DFT results

Within GGA-PBEsol, vacancy-compensated Gd-doped Hf0.5Zr0.5O2 (monoclinic, P21/c) with 12.5% Gd on cation sites and 3.12% vacancies on O sites (clamped to the polar phase's (001) plane at +2% biaxial strain, in its own lowest orientation, one quasi-random Hf14Zr14Gd4O62 cell) (remark: not checked against measurements) is found to have an energy relative to the polar Pca21 film of -55.0 meV per formula unit.
Pca2₁ HfO2 with 6.25% Ti on the cation sites (clamped to the polar phase's (111) plane at -2% biaxial strain, in its own lowest orientation, one quasi-random Hf30Ti2O64 cell) was studied in DFT-LDA (remark: not checked against measurements), where its energy relative to the polar Pca21 film equals -0.4 meV per formula unit.
Sn-doped m-Hf0.5Zr0.5O2 (P21/c), 6.25 cat% Sn (clamped to the polar phase's (001) plane at +2% biaxial strain, in its own lowest orientation, one quasi-random Hf15Zr15Sn2O64 cell) was studied in r²SCAN+rVV10 (remark: not checked against measurements), where its energy relative to the polar Pca21 film equals -64.1 meV per formula unit.
tetragonal (P42/nmc) HfO2:Y with Y at a cation-site fraction of 12.5% and compensating V_O at an O-site fraction of 3.12% (clamped to the polar phase's (111) plane at 0% biaxial strain, in its own lowest orientation, one quasi-random Hf28Y4O62 cell) was studied in r²SCAN (remark: the same calculation in r2SCAN+rVV10 missed its lab check; the tetragonal cell is distorted, and is tetragonal only on average), where its energy relative to the polar Pca21 film equals 0.2 meV per formula unit.